Q: What does HSE06-D3(BJ)//r2SCAN+rVV10 give for the reaction O-Zr(NEtMe)3* + N2H4 → O-Zr(NEtMe)2(NHNH2)* + HNEtMe (co-reactant's ligand exchange; following O-H* + Zr(NEtMe)4 → O-Zr(NEtMe)3* + HNEtMe; the grafted Zr is bonded to one O and one OH of the surface) on (101) face of α-cristobalite (SiO2) bearing 4.9 single silanols (≡Si–OH) per square nanometre (simulation cell of area 1.63 nm²)?
A: The computed E_LUMO − E_HOMO of the thin slab before the step (surface states counted) is 4.36 eV, the top of the slab's occupied states referenced to vacuum before the step is -5.38 eV and the vacuum-referenced LUMO level of the slab prior to the reaction is -1.03 eV.